Calculated properties

compound; symmetry; system; functional; remark; result
rutile-type TiO2 with 1 Sn substituted for Ti per 8 formula units; -; P1 phase, epitaxially strained in the (101) plane to match MoO2; PBEsol; "not checked against measurements; for one orientation of the dopants"; "min. optical phonon freq. at Γ (24 atoms/cell, no NAC) 72 cm⁻¹; max. optical phonon freq. at Γ (24-atom cell, no NAC) 761 cm⁻¹"
N-doped amorphous In-Zn-O (one N_O, In:Zn = 1:5); -; on a fourfold-coordinated O site with Zn (2.00, 2.11 Å) and In (2.15, 2.21 Å) neighbors in the defect-free host; r2SCAN; "a learned potential made the glass; not checked against measurements, and a related check on crystals missed; a single hole may be bound too weakly; one site in one model"; "(0/+1) donor level below the conduction band 0.21 eV; (−1/0) acceptor level below the conduction band 0.22 eV; (0/+1) donor level above the valence band 0.84 eV; (−1/0) acceptor level above the valence band 0.82 eV"
a-SiO2 with a surface OH coverage of 4.1 per nm²; -; "reaction O-H* + RuO4 → O-RuO3(OH)* at a full inhibitor layer of trimethoxy(propyl)silane (bound by Si(nPr)(OMe)3 + H* → SiC5H13O2* + CH4O; 2.8 per nm²), in-plane cell area 1.45 nm²"; rev-vdW-DF2//r2SCAN+rVV10; "not checked against measurements; an unconfirmed saddle; one patch of a glass that a learned potential made; the slab has a lower form"; "apparent activation energy relative to the separated reactants 1.67 eV; barrier height measured from the adsorbed state 1.97 eV; shift of the transition-state energy by the inhibitor, inhibited less uninhibited surface, each at its best site 0.96 eV"
Si(100)-(2×1), with one OH and one H on each dimer, and every OH on the same side of the row; -; "surface Si atom (bonded to O and Si, and to 2 O of the adsorbate; 0.3 Å below the adsorbate-free surface's top heavy atom) beside reacted H2O2 (split into 2 × OH (on Si)), coverage 0.85 per nm²"; r2SCAN+rVV10; other products may be lower; "Si–O bond length 1.63 angstrom; internuclear distance of the silicon-silicon bond 2.38 angstrom; smallest r(Si–O) to the adsorbed species 1.62 angstrom; distance from Si to its farthest bonded O neighbour in the adsorbate 1.66 angstrom"
chain-C6 adsorbed on Ru(0001); -; chain-C6: a chain of bare carbon atoms; rev-vdW-DF2; -; "q_Bader(ads) -1.47 e; work function change upon adsorption at one adsorbate per 1.02 nm² -0.19 eV; highest-frequency harmonic mode of the adsorbate 1849 cm⁻¹"
amorphous form of InGaZnO4; -; "O atom (bonded to 3 Ga; 3.64 Å from the defect) at interstitial H (charge -1; as a hydroxyl; nearest metals Ga at 2.3 Å, In at 2.8 Å, In at 2.9 Å, In at 3.2 Å and In at 3.3 Å)"; HSE06 on r2SCAN geometries; "such values missed their lab check; a learned potential made the glass; it may ionize in a larger cell; metals trap two of the electrons, and in HSE06 such forms are almost never as stable as charge +1"; ¹⁷O quadrupole coupling constant (C_Q) 4.03 MHz
vacuum-separated ZrO2 (101) slab containing 4 cation planes and constructed from the non-centrosymmetric orthorhombic structure (space group Pca2_1); -; polar direction c, 37 Å² surface cell with 1 F⁻ attached to the positive face and 1 O exchanged for F on the negative face; r2SCAN+rVV10; not checked against measurements; "cation layer 1–2 spacing (numbering from the +P face) 1.610 angstrom; cation layer 2–3 spacing (numbering from the +P face) 2.005 angstrom; cation layer 3–4 spacing (numbering from the +P face) 1.602 angstrom"
gaseous Hf(GeH3)Cl3; -; name: trichloro(germyl)hafnium; ωB97M-V//ωB97X-D3(BJ); -; "Hf 5d component of the MO hosting the attached electron after geometry relaxation of the anion 68 %; Hf 6s component of the MO hosting the attached electron after geometry relaxation of the anion 11 %; Cl 3p component of the MO hosting the attached electron after geometry relaxation of the anion 8 %; excess-electron MO fraction outside the free atoms' occupied AO shells (optimized anion) 10 %; rms radius of the added electron's orbital at the anion equilibrium geometry 1.8 angstrom"
AlN(0001) with three NH2 and one NH3 per four outermost Al atoms, one on each; -; Ga atom (bonded to 3 C, and to N of the surface) of intact adsorbed GaMe3, 1.00 nm⁻² coverage; r2SCAN ΔSCF on r2SCAN+rVV10 geometries; "not checked against measurements; the slab has an unscreened polarization field"; "ΔBE(Ga 2p3/2) relative to Ga bonded to 3 C in GaMe3(g) -2.72 eV; initial-state part of the Ga 2p3/2 shift (relative to Ga bonded to 3 C in gaseous GaMe3) -1.43 eV; final-state (screening) part of the Ga 2p3/2 shift (relative to Ga bonded to 3 C in gaseous GaMe3) -1.29 eV"
Cl-covered RuAl(110) (CsCl structure type), 4.0 Cl atoms nm⁻², random deposition followed by annealing; -; 2-sample average, 101 Å² lateral cell; LAK + Boltzmann transport; the same calculation in r2SCAN missed its lab check on pure metals; "diffusivity of surface scattering, 1 - p (0 if perfectly specular) 0.623; (ρ_film − ρ0)·t/2 for a thick film with two identical surfaces, averaged over current directions 6.82 μΩ cm nm; resistivity size-effect coefficient per surface, Δρ × t, thick-film limit, transport along [001] 3.50 μΩ cm nm; resistivity size-effect coefficient per surface, Δρ × t, thick-film limit, transport along [1-10] 10.15 μΩ cm nm"
MnP-type NiSi; Pnma; S on Ni's site; RPBE; not checked against measurements; "relaxation volume ΔV_rel 11.4 Å^3; dE_f/dε for biaxial strain in the (001) plane, tension positive -100 meV/%; strain derivative of the defect formation energy under uniaxial tension along [100] -3 meV/%"
Pca2₁ Hf0.5Zr0.5O2 with 6.25% Al on cation sites, compensated by vacancies on 1.56% of O sites; -; one Hf15Zr15Al2O63 quasi-random supercell as a single-domain (111) film, equibiaxial strain of 0%, Voigt axes set with 1 on the long axis and 3 on the polarization vector counted from the fluorite structure; LDA; not checked against measurements; "piezoelectric tensor element e33 -1.47 C/m2; piezoelectric tensor element e31 -1.17 C/m2; piezoelectric tensor element e32 -1.49 C/m2; piezoelectric tensor element e15 -0.21 C/m2; piezoelectric tensor element e24 0.94 C/m2"
(111) intrinsic stacking fault in a random fcc Au0.917Sn0.083 alloy; -; before any segregation; r2SCAN; rough; dilatation normal to the fault 0.04 angstrom
Sn substituting for Mo at the (112)[1-10] symmetric tilt grain boundary in C11b MoSi2; -; one solute atom per 0.82 nm²; RPBE; not checked against measurements; minimum segregation energy over all sites, relative to a substitutional site in bulk MoSi2 (negative if bound) -2.70 eV
gas-phase reaction MoBr4 + NH3 → MoBr3(NH2) + HBr; -; -; PBE0-D3(BJ); -; "transition-state imaginary wavenumber (magnitude) 500 cm⁻¹; length of the N-H bond being cleaved at the first-order saddle point 1.661 angstrom; length of the Mo-Br bond being cleaved at the first-order saddle point 2.899 angstrom; RTS(Br-H) for bond formation 1.513 angstrom; RTS(Mo-N) for bond formation 1.979 angstrom"
the gas-phase dissociative ionization e⁻ + ZnMe(NHtBu) → ZnMe⁺ + NHtBu + 2 e⁻; -; -; PBE0-D3(BJ)//ωB97X-D3(BJ); not checked against measurements; thermochemical threshold Eth(0 K) 10.51 eV
Mn substituting for Al at the (112)[1-10] symmetric tilt grain boundary in θ-CuAl2; -; substituting for Al 1.8 Å from the boundary plane, one solute atom per 0.83 nm²; r2SCAN; not checked against measurements; energy of the segregated solute minus that of the solute on a substitutional site in bulk CuAl2 -0.17 eV
gas-phase dissociative ionization e⁻ + Rh(MeCp)2 → Rh(MeCp)⁺ + MeCp + 2 e⁻; -; -; B2GP-PLYP-D3(BJ)//ωB97X-D3(BJ); not checked against measurements; thermochemical threshold Eth(0 K) 10.37 eV
LuCu4Al8; I4/mmm; r2SCAN structure; r2SCAN; -; mean Fermi velocity vF 7.04 ×10⁵ m/s
aniline adsorbed on Mo(110), with half a layer of O in threefold hollows (2×1); -; not dissociated, surface concentration 0.89E14 cm-2; r2SCAN+rVV10; -; "shortest N(adsorbate)-Mo(surface) bond length 2.40 angstrom; largest adsorption-induced change in C-N bond length 0.047 angstrom; largest adsorption-induced change in N-H bond length 0.011 angstrom"
gas-phase dissociation GaMe3(PH3)⁺ → GaMe3⁺ + PH3; -; -; ωB97M-V//ωB97X-D3(BJ); not checked against measurements; ΔE_diss(0 K) 0.84 eV
initially bare monoclinic HfO2(-111), after adsorbing 5.3 HCl per nm²; -; removal of one surface atom as HfCl4(g), 1.31 nm² cell; rev-vdW-DF2//r2SCAN+rVV10; "not checked against measurements; a rebuilt layer, which a real surface needn't reach; an upper bound"; E_removal (easiest site found, any ligands from the surface) 4.97 eV
TiAl3; I4/mmm; H migration by the interstitial mechanism; r2SCAN; not checked against measurements; "migration energy Em within the (001) plane excluding ZPE 0.45 eV; migration energy Em within the (001) plane including zero-point energy 0.46 eV"
gas-phase dissociation Mo(EtCp)H2⁺ (rearranged) → MoH2⁺ (rearranged) + EtCp; -; -; ωB97M-V//ωB97X-D3(BJ); not checked against measurements; ΔE_diss(0 K) 4.11 eV